Compound; Space group; Case; Method; Mean density of states in a window of roughly ±0.2 eV centred on EF [states/eV per atom]
Al3AgBa; I4mm, no. 107; constrained to the BaAgGa3 lattice; optB88-vdW; 0.480
Hf3Sc2Zn; P4/mmm; -; r2SCAN+SOC; 0.996